Calculated properties

Calculations on the band of the wag of CH2 bonded to C and N (mixed with the umbrella of CH3 bonded to C; 4 modes per cell) at the reacting site after the step Hf(NEtMe)4 → Hf(NEtMe)3* + NEtMe* on bare α-quartz SiO2(0001), closed by siloxane bridges (1.4 nm² surface cell) with r2SCAN+rVV10 (remark: not checked against measurements; the product may have lower forms) yield an IR band intensity per simulation cell (electric field along the surface normal) of 4.7 km/mol.